## Si(110) with a monolayer of H (one on each outermost Si atom), etch step (*Si)(*SiH)2Si(OH) + H2O(g) + H2O(g) → (*Si)(*SiH)Si(OH)2 + *SiH2 + H2O(g) (H2O breaking the Si-Si chain bond, with a second H2O as the proton's relay), cell area 1.25 nm²
transition-state theory on rev-vdW-DF2//r2SCAN+rVV10 results
remark: r2SCAN+rVV10 missed its lab check on barriers; a lower path may exist
log10 of the elementary-step rate constant in s⁻¹ from the adsorbed state at T = 25 °C: -24.8
log10 of the elementary-step rate constant in s⁻¹ from the adsorbed state at T = 250 °C: -9.5
log10 of the elementary-step rate constant in s⁻¹ from the adsorbed state at T = 600 °C: -1.4

## otherwise H-terminated Si(110), reaction SnH3* → SnH* + H2(g) (elimination from an adsorbed fragment; the group's H leaves with one of its own H atoms) at two bonded surface atoms (Ge-SnH3 and Ge-H), 1.25 nm² supercell
transition-state theory on r2SCAN+rVV10 results
remark: not checked against measurements; a higher saddle may lie on the way; the surface rearranged as it relaxed
log10 k (k in s⁻¹) at 400 °C: 3.2
log10 k (k in s⁻¹) at 600 °C: 5.5
log10 k (k in s⁻¹) at 800 °C: 6.9
log10 k (k in s⁻¹) at 1000 °C: 7.9

## amorphous SiO₂ surface with an OH density of 4.1 nm⁻², etch step (*O)2SiF2 + HCl(g) + H2O(g) → (*O)SiClF2 + *OH + H2O(g) (HCl breaking the Si-O back bond, with H2O as the proton's relay; once the site has reacted with 1 HF), initial bond lengths at one Si site: Si–F 1.57 and 1.58 Å, Si–O 1.59 and 1.61 Å, cell area 1.45 nm²
transition-state theory on ωB97M-V//r2SCAN+rVV10 with a CCSD(T) cluster correction results
remark: r2SCAN+rVV10 missed its lab check on barriers; one patch of a glass that a learned potential made; one site of one small amorphous model; the products lie above the transition state; the surface is metastable, as it has a lower form
log10 k_ads→TS (s⁻¹) at 25 °C, adsorbed state as reactant: -6.6
log10 k_ads→TS (s⁻¹) at 250 °C, adsorbed state as reactant: 1.1
log10 k_ads→TS (s⁻¹) at 600 °C, adsorbed state as reactant: 5.1

## Ge(111) with a monolayer of H (one on each outermost Ge atom), etch step (*Ge)3GeH + HF(g) + H2O(g) → (*Ge)2GeHF + *GeH + H2O(g) (HF breaking the Ge-Ge back bond, with H2O as the proton's relay), cell area 1.25 nm²
transition-state theory on HSE06-D3(BJ)//r2SCAN+rVV10 results
remark: r2SCAN+rVV10 missed its lab check on barriers
log10 of the elementary-step rate constant in s⁻¹ from the adsorbed state at T = 25 °C: -29.3
log10 of the elementary-step rate constant in s⁻¹ from the adsorbed state at T = 250 °C: -11.9
log10 of the elementary-step rate constant in s⁻¹ from the adsorbed state at T = 600 °C: -2.6

## AlN(101̄0) with adsorbed NH₂ (one per top Al) and H (one per top N), reaction N-H* + HfCl4 → N-HfCl3* + HCl (first ligand exchange), 0.93 nm² supercell
transition-state theory on rev-vdW-DF2//r2SCAN+rVV10 results
remark: r2SCAN+rVV10 missed its lab check on barriers; other bonds change too; the products lie above the transition state
log10 k_ads→TS (k in s⁻¹) at 100 °C: 2.7
log10 k_ads→TS (k in s⁻¹) at 200 °C: 4.7
log10 k_ads→TS (k in s⁻¹) at 300 °C: 6.1
log10 k_ads→TS (k in s⁻¹) at 400 °C: 7.0

## clean Si(001)-2×1, with its top layer of Ge, reaction Al (second layer) + Ge (top layer) → Al (top layer) + Ge (second layer) (direct exchange between the top two layers; the two bonded atoms swap places directly, with no adatom or vacancy to help), 2.36 nm² cell
transition-state theory on RPBE//r2SCAN+rVV10 results
remark: not checked against measurements
log10(k/s⁻¹) from an intermediate at 400 °C: 6.8
log10(k/s⁻¹) from an intermediate at 600 °C: 8.4
log10(k/s⁻¹) from an intermediate at 800 °C: 9.4
log10(k/s⁻¹) from an intermediate at 1000 °C: 10.1

## otherwise bare Ge(001)-(2×1), reaction Cl* + H* → HCl(g) (recombinative desorption) at the two atoms of one dimer (Ge-Cl and Sn-H), 2.56 nm² supercell
transition-state theory on rev-vdW-DF2//r2SCAN+rVV10 results
remark: r2SCAN+rVV10 missed its lab check on barriers; the products lie above the transition state
log10 k (k in s⁻¹) at 300 °C: 2.7
log10 k (k in s⁻¹) at 400 °C: 4.3
log10 k (k in s⁻¹) at 500 °C: 5.4

## hydroxylated monoclinic HfO2(001), with 7.6 bridging OH per nm², reaction O-H* + ZrCl4 → O-ZrCl3* + HCl (first ligand exchange), cell area 1.06 nm²
transition-state theory on r2SCAN+rVV10 results
remark: this method missed its lab check on barriers; a higher saddle may lie on the way; a lower path may exist; the products lie above the transition state
log10 surface reaction rate constant (s⁻¹, from the adsorbed state, 100 °C): -2.3
log10 surface reaction rate constant (s⁻¹, from the adsorbed state, 200 °C): 1.0
log10 surface reaction rate constant (s⁻¹, from the adsorbed state, 300 °C): 3.1
log10 surface reaction rate constant (s⁻¹, from the adsorbed state, 400 °C): 4.6

## bare Rh(111) facet, reaction TiCl3* → TiCl2* + Cl* (further dissociation; following TiCl4 → TiCl3* + Cl*; the grafted Ti is bonded to three Rh of the surface), 0.99 nm² supercell
transition-state theory on rev-vdW-DF2//r2SCAN+rVV10 results
remark: not checked against measurements; its electronic state is in doubt; r2SCAN+rVV10's magnetism here may be an artefact
log10 k (k in s⁻¹) at 100 °C: 10.2
log10 k (k in s⁻¹) at 200 °C: 10.6
log10 k (k in s⁻¹) at 300 °C: 10.9
log10 k (k in s⁻¹) at 400 °C: 11.0

## hydrogen-terminated 4H-SiC(112̄0) surface, reaction H* + H* → H2(g) (recombinative desorption) at two bonded surface atoms (Si-H and C-H), 1.07 nm² supercell
transition-state theory on RPBE//r2SCAN+rVV10 results
remark: r2SCAN+rVV10 missed its lab check on barriers
log10 k (k in s⁻¹) at 1100 °C: 1.7
log10 k (k in s⁻¹) at 1350 °C: 3.6
log10 k (k in s⁻¹) at 1600 °C: 5.0

## fluorinated α-Al₂O₃ (0001) surface with an F coverage of 15.3 nm⁻², ligand transfer F* + SiHCl(CH3)2 → H* + SiFCl(CH3)2, which hands H to a top Al atom (originally bonded to 3 O and 3 F), 1.37 nm² supercell
transition-state theory on r2SCAN+rVV10 results
remark: this method missed its lab check on barriers
log10 k_ads→TS (s⁻¹) at 150 °C, adsorbed state as reactant: -23.0
log10 k_ads→TS (s⁻¹) at 250 °C, adsorbed state as reactant: -16.2
log10 k_ads→TS (s⁻¹) at 350 °C, adsorbed state as reactant: -11.6

## NH₂/NH-terminated β-Si₃N₄(0001) (6.0 NH₂/nm², 6.0 NH/nm²), etch step (*N)2(*NH)Si(CH3) + HF(g) + H2O(g) → (*N)2(*NH)SiF + CH4(g) + H2O(g) (HF replacing CH3, with H2O as the proton's relay), cell area 1.50 nm²
transition-state theory on r2SCAN+rVV10 results
remark: this method missed its lab check on barriers
log10 of the elementary-step rate constant in s⁻¹ from the adsorbed state at T = 25 °C: -18.1
log10 of the elementary-step rate constant in s⁻¹ from the adsorbed state at T = 250 °C: -5.0
log10 of the elementary-step rate constant in s⁻¹ from the adsorbed state at T = 600 °C: 2.0

## clean (110)-oriented InAs surface, reaction Te (adatom) + As (top layer) → Te (top layer) + As (adatom) (an adatom's exchange into the top layer), 1.57 nm² supercell
transition-state theory on rev-vdW-DF2//r2SCAN+rVV10 results
remark: not checked against measurements; a lower path may exist
log10 k (k in s⁻¹) at 400 °C: 4.6
log10 k (k in s⁻¹) at 550 °C: 6.0
log10 k (k in s⁻¹) at 700 °C: 7.0

## amorphous InGaZnO₄ surface with an OH density of 6.9 nm⁻², reaction O-H* + O-SiH3* → (O)2SiH2* + H2 (later ligand exchange; following O-H* + SiH3(NiPr2) → O-SiH3* + HNiPr2; the grafted Si is bonded to one O of the surface), 1.16 nm² supercell
transition-state theory on r2SCAN+rVV10 results
remark: this method missed its lab check on barriers; a higher saddle may lie on the way; may be largely strain; one patch of a glass that a learned potential made
log10 k (k in s⁻¹) at 100 °C: -2.8
log10 k (k in s⁻¹) at 200 °C: 0.2
log10 k (k in s⁻¹) at 300 °C: 2.1
log10 k (k in s⁻¹) at 400 °C: 3.4

## amorphous Ta2O5 with 4.7 OH per nm², reaction O-H* + O-Hf(NMe2)3* → (O)2Hf(NMe2)2* + HNMe2 (later ligand exchange; following O-H* + Hf(NMe2)4 → O-Hf(NMe2)3* + HNMe2; the grafted Hf is bonded to one O and one OH of the surface), 1.27 nm² cell
transition-state theory on rev-vdW-DF2//r2SCAN+rVV10 results
remark: r2SCAN+rVV10 missed its lab check on barriers; one patch of a glass that a learned potential made; the products lie above the transition state
log k (base 10, s⁻¹) relative to the beginning of the reaction pathway, T = 100 °C: 4.4
log k (base 10, s⁻¹) relative to the beginning of the reaction pathway, T = 200 °C: 6.1
log k (base 10, s⁻¹) relative to the beginning of the reaction pathway, T = 300 °C: 7.3
log k (base 10, s⁻¹) relative to the beginning of the reaction pathway, T = 400 °C: 8.1

## otherwise clean 2×1-reconstructed Si(001) with the first atom's dimer partner replaced by one Ga atom, reaction H* + H* → H2(g) (recombinative desorption) at neighbouring atoms of two dimers in one row (Si-H and Si-H), 2.36 nm² supercell
transition-state theory on r2SCAN+rVV10 results
remark: this method missed its lab check on barriers; a bare dimer is flat rather than buckled in some state
log10 k (k in s⁻¹) at 400 °C: -2.5
log10 k (k in s⁻¹) at 600 °C: 1.3
log10 k (k in s⁻¹) at 800 °C: 3.7
log10 k (k in s⁻¹) at 1000 °C: 5.4